Simulation summary

crystal	system	theory	remark	log10 of the rate of crossing the barrier in s⁻¹ (from the gas at 1 Torr, per free site, 25 °C)	log10 of the rate of crossing the barrier in s⁻¹ (from the gas at 1 Torr, per free site, 250 °C)	log10 of the rate of crossing the barrier in s⁻¹ (from the gas at 1 Torr, per free site, 600 °C)	log10 of the rate constant of crossing the barrier in s⁻¹ (from the adsorbed state, 25 °C)	log10 of the rate constant of crossing the barrier in s⁻¹ (from the adsorbed state, 250 °C)
α-cristobalite SiO2(101) surface with 4.9 single silanols/nm²	etch step (*CH2)SiF(CH3)2 + HF(g) → *CH3 + SiF2(CH3)2(g) (HF breaking the last Si-C back bond), in-plane cell area of 1.63 nm²	transition-state theory on HSE06-D3(BJ)//r2SCAN+rVV10 with a CCSD(T) cluster correction	r2SCAN+rVV10 missed its lab check on barriers	-21.8	-11.2	-5.5	-16.0	-3.8